DFT results

With transition-state theory on HSE06-D3(BJ)//r2SCAN+rVV10, we obtain for bis(cyclopentadienyl)ruthenium adsorbed on a full inhibitor layer of acetylacetone (enol) (bound by Hacac + NH2* → C5H7O2* + NH3; 3.4 per nm²), less one molecule per cell, on amorphous Si3N4 with surface densities of 4.3 NH2 and 4.3 NH per nm² (A = 1.16 nm², P = 10 Pa) (remark: not checked against measurements; one patch of a glass that a learned potential made; the slab has a lower form; with estimated vibrations) a log10 of the equilibrium fractional coverage by the intact molecule, ignoring reactions (250 °C) of -6.1.